Computed values

oxovanadium(V) phosphate (VPO5) [C2/m, #12] by GLLB-SC -> calculated smallest direct gap 3.457 eV
Ga2AlP3 [I-4m2, #119], on the lattice of Ga2AlAs3 by HSE06@PBE -> calculated smallest direct gap 2.005 eV
TbY2O4Cl [P4/mmm, #123], at 3 GPa by PBE -> lattice constant a 3.878 Å, lattice constant c 8.704 Å, density 5.534 g/cm³, mean distance to the nearest neighbour 2.338 Å, mean distance from the Tb site to its 8 nearest neighbours 2.384 Å
K4SnTe4 [P-43m] by PW91 -> formation energy -0.79 eV/atom